First-principles data

We ran LDA on Sn5Te7 [P-3m1] and found that its DOS near EF (about ±0.4 eV) is 0.522 states/eV per atom.
When a Cl_{C} center in rhombohedral Ni3C (12.5% Cl) is calculated with r²SCAN, the DOS near EF (about ±0.4 eV) is 0.595 states/eV per atom.
We ran r²SCAN on a Sc_{Hf} center (site 1 of 2) in NbTiHf2Si8 [Pm] (1 in 4) and found that its DOS near EF (about ±0.4 eV) is 0.298 states/eV per atom.
We ran GGA-PBEsol on a Sb_{Se} center in Bi2Sc2K2Se [I4/mmm] (1 in 5) and found that its DOS near EF (about ±0.4 eV) is 0.330 states/eV per atom.
We ran HSEsol on an Au_{Ag} center (next to 10 Ag) in Ag5Sc [P4/mmm] (1 in 20) and found that its DOS near EF (about ±0.4 eV) is 0.339 states/eV per atom.
When a Sb_{Al} center in NiAs-type AlP [P63/mmc] (1 in 18) is calculated with HSE, the DOS near EF (about ±0.4 eV) is 0.077 states/eV per atom.
We ran r2SCAN+SOC on HfTaN [P4/nmm] and found that its DOS near EF (about ±0.4 eV) is 0.412 states/eV per atom.
We ran r2SCAN+rVV10 on a neutral v_{Mg} center in ScMgS2 [R-3m] (28-atom cell) and found that its DOS near EF (about ±0.4 eV) is 0.375 states/eV per atom.